Computed values

* Ta at the Σ3 (111)[1-10] symmetric tilt grain boundary in fcc Rh, one solute atom per 0.75 nm²: r2SCAN meta-GGA (remark: this method missed its lab check) ΔE_seg for the most stable segregation site, bulk Rh substitutional reference (negative = attractive) -0.08 eV